Ac1 Lu1 S3 (#62) was studied in r2SCAN, where its energy of formation equals -2.45 eV per atom.
As measured, CaSiO3 (P-1) has a static permittivity of 6.6 (wollastonite). Within r2SCAN, breyite (monocalcium silicate) (#2) is found to have a static permittivity of 8.6.
O4 Th1 Ti1 (#14) was studied in r2SCAN, where its shear modulus equals 65 GPa and its Young's modulus equals 171 GPa.
Within r²SCAN+rVV10, Hg1 K2 Se2 (#55) is found to have a net moment of 0.00 μB per atom.
Within HSE06, F1 Lu1 O3 Te1 (#11) is found to have a calculated least direct gap of 4.58 eV.
VCoB (Pnma) was studied in r2SCAN (remark: the magnetic order is undecided), where its largest atomic moment equals 0.30 μB, its magnetisation equals 0.19 T, its size of the spin polarisation at Fermi level equals 1 % and its lead of parallel spins over the best other order equals 2 meV per magnetic atom.
Al3 Ir1 (#194) was studied in r2SCAN, where its net moment equals 0.00 μB per atom.
Cl1 N1 Zn2 (#46) was studied in r²SCAN+rVV10, where its energy of formation equals -0.63 eV per atom.
Ca1 Cu1 Sb1 (#194) was studied in r²SCAN+rVV10, where its density equals 5.43 g/cm³, its energy above competing phases equals -58 meV/atom, its cohesive energy equals 3.83 eV/atom and its states at Fermi level equals 0.03 per eV per atom.
Within PBEsol, Br2 Fr1 H1 (#12) is found to have a volume of 32.7 Å³ per atom.
Er1 O6 Sc3 (#54) was studied in PBEsol, where its energy of formation equals -3.65 eV per atom.
Ag1 K2 Sb1 (#160) was studied in r²SCAN+rVV10, where its calculated band gap equals 0.32 eV.